First-principles data

Fe2Co (#69) ((001) plane strained biaxially by -1%) was studied in MEAM (force field), where its strain energy per atom equals 2.614 meV per atom and its mean in-plane stress (negative in compression) equals -3.712 GPa.

Ti4CN3 (#12) ((001) plane strained biaxially by +0.75%) was studied in MACE-MPA-0 (machine-learned potential), where its strain energy per atom equals 2.018 meV per atom and its mean in-plane stress (negative in compression) equals 4.407 GPa.

B-tantala (+6.75% shear deformation between [001] and [010]) was studied in DFT-r2SCAN, where its strain energy per atom equals 23.80 meV per atom and its shearing stress equals 9.179 GPa.

lanthanum lutetium oxide (#156) ((0001) in-plane biaxial strain of +2.4%, no out-of-plane cell relaxation) was studied in PBE+D3(BJ), where its strain energy per atom equals 17.20 meV per atom and its mean in-plane stress (negative in compression) equals 7.698 GPa.

Within PET-OMAD-S (machine-learned potential), Ge3Si3N8 (#146) ((0001) plane strained biaxially by -2.4%) is found to have a strain energy per atom of 18.55 meV per atom and a mean in-plane stress (negative in compression) of -12.11 GPa.

weberite-type TaY3O7 (#20) ((001) plane strained biaxially by -1.5%) was studied in MACE-MPA-0 (machine-learned potential), where its strain energy per atom equals 4.256 meV per atom and its mean in-plane stress (negative in compression) equals -3.379 GPa.

magnesium metagermanate (#155) ((11-20) in-plane biaxial strain of +1.6%, no out-of-plane cell relaxation) was studied in DFT-PBE, where its strain energy per atom equals 5.746 meV per atom and its mean in-plane stress (negative in compression) equals 6.004 GPa.

VNb5N3 (#8) ((001) in-plane biaxial strain of +1.5%, no out-of-plane cell relaxation) was studied in PET-MAD-S 1.6 (machine-learned potential), where its strain energy per atom equals 8.418 meV per atom and its mean in-plane stress (negative in compression) equals 6.722 GPa.

Within PET-MAD-S 1.6 (machine-learned potential), Ga2SbAs (#156) ((0001) plane strained biaxially by +1%) is found to have a strain energy per atom of 1.950 meV per atom and a mean in-plane stress (negative in compression) of 1.223 GPa.

Within DFT-PBE, LiNaC2 (#15) ((001) plane strained biaxially by +1.5%) is found to have a strain energy per atom of 1.042 meV per atom and a mean in-plane stress (negative in compression) of 0.840 GPa.

Ba2LaAg3O6 (P4/mmm) (+1.5% biaxial strain in the (110) plane) was studied in SevenNet-0 (machine-learned potential), where its strain energy per atom equals 2.604 meV per atom and its mean in-plane stress (negative in compression) equals 1.499 GPa.

W2V4RuTiO20 (#6) (uniaxial strain ε = +1.2% along [001]) was studied in PET-OMAD-S (machine-learned potential), where its strain energy per atom equals 0.649 meV per atom and its stress along the uniaxial loading direction (positive for tension) equals 1.187 GPa.

In4Te2SeS (#156) (uniaxial strain ε = +0.5% along [11-20]) was studied in PBE+D3(BJ), where its strain energy per atom equals 0.066 meV per atom and its stress along the uniaxial loading direction (positive for tension) equals 0.234 GPa.

Within CHGNet 0.3.0 (machine-learned potential), Pd6FeMn (#225) ((001) plane strained biaxially by +3%) is found to have a strain energy per atom of 5.295 meV per atom and a mean in-plane stress (negative in compression) of 1.716 GPa.

Mo4ZrHfN6 (#149) ((0001) plane strained biaxially by -0.5%) was studied in PET-OMAD-S (machine-learned potential), where its strain energy per atom equals 0.884 meV per atom and its mean in-plane stress (negative in compression) equals -2.746 GPa.

Within DFT-PBE, SnTi2Sr3O9 (#123) (uniaxial strain ε = -1.2% along [100]) is found to have a strain energy per atom of 1.625 meV per atom and a stress along the uniaxial loading direction (positive for tension) of -3.232 GPa.

Within DFT (LDA), thallium tetrafluoroaluminate (#123) (uniaxial strain ε = +1.5% along [001]) is found to have a strain energy per atom of 0.752 meV per atom and a stress along the uniaxial loading direction (positive for tension) of 1.280 GPa.

Within PET-OMAD-S (machine-learned potential), β-trilithium arsenate (uniaxial strain ε = -1.2% along [001]) is found to have a strain energy per atom of 0.476 meV per atom and a stress along the uniaxial loading direction (positive for tension) of -1.208 GPa.

Ga2NP (R3m) (-1.6% uniaxial strain along [0001]) was studied in MACE-MPA-0 (machine-learned potential), where its strain energy per atom equals 1.524 meV per atom and its stress along the uniaxial loading direction (positive for tension) equals -1.914 GPa.

Within MACE-MPA-0 (machine-learned potential), MoWCd2O8 (#3) (+2.4% [001] uniaxial strain, lateral dimensions fixed) is found to have a strain energy per atom of 4.475 meV per atom and a stress along the uniaxial loading direction (positive for tension) of 4.464 GPa.

Within rigid-ion Morse (force field), scandium aluminate (#155) ((10-10) plane strained biaxially by +0.75%) is found to have a strain energy per atom of 1.360 meV per atom and a mean in-plane stress (negative in compression) of 2.853 GPa.

HgZn4S3Se2 (Cm) (-1% biaxial strain in the (0001) plane) was studied in Stillinger-Weber (force field), where its strain energy per atom equals 1.637 meV per atom and its mean in-plane stress (negative in compression) equals -1.160 GPa.

Within SevenNet-0 (machine-learned potential), HfNb2CN2 (P3m1) (+3% biaxial strain in the (0001) plane) is found to have a strain energy per atom of 20.62 meV per atom and a mean in-plane stress (negative in compression) of 9.709 GPa.

SnPbAg2Se4 (#82) (+1.12% shear deformation between [110] and [001]) was studied in PET-OMat-S (machine-learned potential), where its strain energy per atom equals -0.226 meV per atom and its shearing stress equals -0.072 GPa.

Within CHGNet 0.3.0 (machine-learned potential), Sc2YN3 (#164) ((10-10) plane strained biaxially by -2%) is found to have a strain energy per atom of 9.065 meV per atom and a mean in-plane stress (negative in compression) of -5.970 GPa.

Within DFT-PBEsol, CdZnSeTe (P3m1) (+1% biaxial strain in the (0001) plane) is found to have a strain energy per atom of 1.212 meV per atom and a mean in-plane stress (negative in compression) of 0.799 GPa.

Within DFT (LDA), Cd2BaCSe (#156) ((0001) plane strained biaxially by +1%) is found to have a strain energy per atom of 1.583 meV per atom and a mean in-plane stress (negative in compression) of 1.103 GPa.

Within MEAM (force field), titanium mononitride (uniaxial strain ε = +1.5% along [111]) is found to have a strain energy per atom of 3.040 meV per atom and a stress along the uniaxial loading direction (positive for tension) of 6.797 GPa.

Ba2SnTiO6 (Fm-3m) (+2% biaxial strain in the (001) plane) was studied in rigid-ion Morse (force field), where its strain energy per atom equals 7.581 meV per atom and its mean in-plane stress (negative in compression) equals 4.383 GPa.

NiPtCo2Si4 (#6) ((001) plane strained biaxially by -0.5%) was studied in GFN1-xTB (tight binding) (remark: doubtful: it relaxed to a cell whose proportions differ from the given one's by over 8%), where its strain energy per atom equals 0.182 meV per atom and its mean in-plane stress (negative in compression) equals -0.904 GPa.

α-lithium aluminum oxide (#166) (uniaxial strain ε = +2.4% along [1-100]) was studied in DFT-PBE, where its strain energy per atom equals 4.900 meV per atom and its stress along the uniaxial loading direction (positive for tension) equals 7.725 GPa.

Within MACE-MPA-0 (machine-learned potential), Zr3N2O3 (#36) ((100) plane strained biaxially by +1%) is found to have a strain energy per atom of 2.024 meV per atom and a mean in-plane stress (negative in compression) of 2.166 GPa.